{"compound": "GeSi2", "space_group": "Imm2", "system": "ε_biax = -0.8% in the (001) plane", "method": "Tersoff (force field)", "E_strain [meV atom⁻¹]": 1.249, "average in-plane stress (σxx + σyy)/2 (tensile > 0) [GPa]": -1.209}
{"compound": "GaTe", "system": "2D sheet, biaxial strain ε∥ = -1.2%", "method": "LDA", "E_strain [meV atom⁻¹]": 2.826, "average in-plane stress (tensile positive) [N/m]": -1.043}
{"compound": "TaNbO5", "space_group": "P2/m", "system": "ε_biax = -2.4% in the (001) plane", "method": "r2SCAN", "E_strain [meV atom⁻¹]": 4.923, "average in-plane stress (σxx + σyy)/2 (tensile > 0) [GPa]": -1.756}
{"compound": "Pt6Au5Zn", "space_group": "P-6m2", "system": "(10-10)-plane biaxial strain: +1.6%, cell clamped out of plane", "method": "PET-MAD-S 1.6 (machine-learned potential)", "E_strain [meV atom⁻¹]": 9.039, "average in-plane stress (σxx + σyy)/2 (tensile > 0) [GPa]": 5.378}
{"compound": "Pt3SeS5", "space_group": "P3m1", "system": "ε_biax = -1.5% in the (0001) plane", "method": "rev-vdW-DF2", "E_strain [meV atom⁻¹]": 5.094, "average in-plane stress (σxx + σyy)/2 (tensile > 0) [GPa]": -2.925}
{"compound": "Ge3Si3N8", "space_group": "R3", "system": "ε_biax = +1.2% in the (10-10) plane", "method": "MACE-MPA-0 (machine-learned potential)", "E_strain [meV atom⁻¹]": 4.028, "average in-plane stress (σxx + σyy)/2 (tensile > 0) [GPa]": 4.946}
{"compound": "Bi5SbS9", "system": "sheet, +2% biaxial strain in its plane", "method": "PBE", "E_strain [meV atom⁻¹]": 5.525, "average in-plane stress (tensile positive) [N/m]": 1.614}
{"compound": "In5PAs4", "space_group": "I-4m2", "system": "+4.5% biaxial strain in the (001) plane", "method": "PET-OMat-S+D3(BJ) (machine-learned potential)", "E_strain [meV atom⁻¹]": 23.27, "average in-plane stress (σxx + σyy)/2 (tensile > 0) [GPa]": 2.786}